Calculated properties

- D03 Fe3Ge: r2SCAN root-mean-square Fermi velocity 5.01 10⁵ m/s, excess of the majority spin's squared plasma frequency over the minority's 26.3 eV²
- AgIO4 [I41/a]: r2SCAN+D4 magnetic moment 0.0 μB/atom
- K2Cu2ZrS4 [C2/m]: r2SCAN+rVV10 volume 20 Å³/atom
- Ca2PdH4 [I4/mmm]: r2SCAN+rVV10 density 3.69 g/cm³, energy above competing phases 153 meV/atom, cohesive energy 3.11 eV/atom, states at Fermi level 0.38 per eV per atom
- PdV2O6 [P-1, no. 2]: r2SCAN electronic permittivity 8.07, lowest optical vibration 128 cm⁻¹, highest vibration at Γ, with the longitudinal shift 902 cm⁻¹, largest principal refractive index 3.08, largest principal Born charge of V 6.94 e
- In3Te4Cl [Cm]: r2SCAN+rVV10 hole mass in the heaviest direction 5.99 mₑ, holes' distance to the next band at their edge 1.34 eV, electrons' least distance to the next band, among the states near their edge 0.57 eV, holes' least distance to the next band, among the states near their edge 0.93 eV, distance from the electrons' edge to the other spin's 0.00 eV, distance from the holes' edge to the other spin's 0.00 eV
- InSb5 [P-3m1, no. 164]: r2SCAN+rVV10 states at Fermi level 0.496 per eV per atom
- beta-TeI: r2SCAN+rVV10 hole mass in the heaviest direction 2.11 mₑ, holes' distance to the next band at their edge 0.24 eV, electrons' least distance to the next band, among the states near their edge 0.06 eV, holes' least distance to the next band, among the states near their edge 0.13 eV, greatest mass of either carrier in any direction 5.89 mₑ, greater of the two carriers' density-of-states masses 2.43 mₑ
- SrPb2As2 [R-3m, no. 166]: rev-vdW-DF2 volume 30 Å³/atom
- Mg2Ga2N [P-3m1, no. 164]: r2SCAN+rVV10 formation energy -0.4 eV/atom
- Li4Br3Cl [I-42m, no. 121]: r2SCAN+rVV10 magnetic moment 0.0 μB/atom
- LiSr2TcH6 [Fm-3m, no. 225]: r2SCAN+rVV10 formation energy -0.6 eV/atom
- Hg(SeCN)2 [P2_1/c, no. 14]: r2SCAN+D4 magnetic moment 0.0 μB/atom
- TeO2 [P2_12_12_1, no. 19]: DD-r2SCANH with spin-orbit coupling excess of the least direct gap over the band gap by DD-r2SCANH 0.16 eV
- Hg3AsSe4Br [P6_3mc, no. 186]: the Wannier-Mott model (on r2SCAN's masses and permittivity) radius of the exciton by the Wannier-Mott model 29.8 Å, binding energy of the exciton by the Wannier-Mott model 0.028 eV
- BaNiO2 [Cmcm, no. 63]: r2SCAN+rVV10 calculated band gap 0.8 eV